Compound  Space group  Method  Formation energy per atom [eV atom⁻¹]
monoclinic Bi2Sb2Se3Te3  Pm  PET-MAD-S 1.6+D3(BJ) (machine-learned potential)  -0.29
tetragonal GeSn3  I-42d  MACE-MPA-0 (machine-learned potential)  0.08